When the (001) surface of Ti3MoC3 [Cmcm] (8.6 Å film) is calculated with HSE12s (remark: doubtful: it includes the strain energy of another functional's geometry), the surface energy is 1.89 J/m2.
We ran HISS on indium substituting for vanadium in vanadyl molybdate (VMoO5) [P4/n, no. 85] (1 in 4) (remark: doubtful) and found that its calculated widest gap near the Fermi level is 2.922 eV. In experiments on undoped VMoO5 (P4/n), the optical gap is 0.9 eV (direct allowed plot, lower of two edges, photoacoustic spectroscopy).
When indium substituting for silicon in W4C3Si [P6_3/mmc, no. 194] (25% In) is calculated with MS-B86bl, the density of states within about 0.4 eV of the Fermi level is 0.480 states/eV per atom.
We ran HSE03 on Rh2CoSe2S2 [Imma, no. 74] (remark: doubtful: it includes the strain energy of another functional's geometry) and found that its energy of mixing from CoRh2S4 and CoRh2Se4 in the Fd-3m structure is 8.346 meV/atom.
We ran evGW@r2SCAN on calcium substituting for barium in barium indium tantalate (Ba2InTaO6) [Fm-3m, no. 225] (12.5% Ca) and found that its calculated widest gap near the Fermi level is 6.484 eV and its calculated gap between filled and empty levels is 6.484 eV.
When Rh2LaP2 [Fmmm, no. 69] is calculated with DFT-HSE06, the density of states within about 0.4 eV of the Fermi level is 0.284 states/eV per atom.
When tungsten substituting for molybdenum in ordered Ta0.5Nb0.5Mo [P4/mmm, no. 123] (25% W) is calculated with r2SCAN+SOC, the density of states within about 0.4 eV of the Fermi level is 0.708 states/eV per atom.
We ran r2SCAN-L on YbCuSb2 [P4/nmm] (remark: 4f levels left out) and found that its calculated band gap is 0.00 eV.